[r2SCAN+rVV10] MeOH adsorbed on bare α-quartz SiO2(0001), closed by siloxane bridges, adsorbed without dissociation, 0.70/nm²: smallest interatomic distance between non-bonded adsorbate H and surface O atoms = 2.33 Å, largest change in C–O bond distance upon adsorption = -0.004 Å, largest change in C–H bond distance upon adsorption = 0.002 Å, largest change in O–H bond distance upon adsorption = 0.001 Å